## Co2TaSbO6 in R3
r2SCAN+U+rVV10 results
bulk modulus: 154 GPa

## Bi4V2O11 in P21/c
DFT (r2SCAN) results
mean atomic volume: 14.4 Å³ per atom

## Fe3NiAl4 in P4/mmm
DFT (r2SCAN) results
largest local moment: 2.32 μB

## Ni5Pd2 in Ibam
DFT (r2SCAN) results
mean atomic volume: 12.2 Å³ per atom

## Hf2ZrTa2FeOs6Ir3Al5 in P1
DFT (r2SCAN) results
bulk modulus: 251 GPa

## TaWN in P4/nmm, dilute O solute
DFT (r2SCAN) results
ΔH_sol(O on N site): -3.08 eV
N-site substitutional solution enthalpy of O at solute saturation: 1.07 eV
relaxation volume of O on the N site: 0.8 Å^3

## (01-11) MgPdTeO6 surface in P321
DFT (r2SCAN) results
remark: may be polar
γ_surf: 1.26 J m-2

## (10-1) pseudowollastonite-type strontium metasilicate surface
DFT (r2SCAN) results
IP: 6.49 eV

## Sc5Hf5C2N8 in R-3m
DFT (r2SCAN) results
magnetic moment per atom: 0.00 Bohr magnetons per atom

## alumotantite (aluminium tantalate)
DFT (r2SCAN) results
ΔHf: -3.21 eV/atom

## Li4ScHf2N5 in P21/m
DFT (r2SCAN) results
magnetic moment per atom: 0.00 Bohr magnetons per atom

## (131) VW2CoB3 surface in Cmcm, spin-unpolarized
DFT (r2SCAN) results
γ_surf: 3.57 J m-2

## Cu2ZnSnSe2S2 in Fmm2
DFT (r2SCAN) results
magnetic moment per atom: 0.00 Bohr magnetons per atom

## MnPd15S16 in C2/m
DFT (r2SCAN) results
bulk modulus: 121 GPa

## GaAl3O6 in R3
hybrid DFT (HSE06) results
Nv*K* (electrons, HSE06): 1
HSE06 electron effective mass along the lightest direction: 0.39 m₀
maximum eigenvalue of the electron effective mass tensor at the HSE06 level: 0.41 m₀
assured HSE06 conduction-band complexity factor: 1
assured DOS mass md* for electrons from HSE06: 0.39 m₀
HSE06 minimum same-k energy spacing from the lowest conduction band to the next near the conduction band minimum (up to 5 eV): 3.27 eV

## (100) Rb16K15InO8Cl16 surface in Cm
r2SCAN+rVV10 results
γ_surf: 0.26 J m-2

## CsLiNi12Sb2O18 in P-1
r2SCAN+U results
mean atomic volume: 11.6 Å³ per atom

## CaSiTeO6 in P312
r2SCAN+rVV10 results
magnetic moment per atom: 0.00 Bohr magnetons per atom

## Ga3AsS3 in Pc
hybrid DFT (HSE06) results
calculated bandgap energy: 2.72 eV

## (0001) SrZr3N4 surface in R-3m
DFT (r2SCAN) results
γ_surf: 1.21 J m-2

## MnCo3Al4 in R-3m, (11-20) surface
DFT (r2SCAN) results
γ_surf: 1.93 J m-2

## Na3In2AlTe6 in I-42d
hybrid DFT (HSE06) results
calculated min. direct gap: 2.38 eV
calculated Eg^SOC: 2.18 eV

## Pd2Cu in P-3m1
DFT (r2SCAN) results
G: 55 GPa
E-modulus: 149 GPa

## K23Tl(CN2)12 in Cm
DFT (r2SCAN) results
G: 13 GPa
E-modulus: 36 GPa